Q: What does PET-OMAD-S (machine-learned potential) give for an ultrathin sheet of MoSe2TaTe2?
A: The energy of mixing from TaMoTe4 and TaMoSe4 as such sheets is -4.519 meV/atom.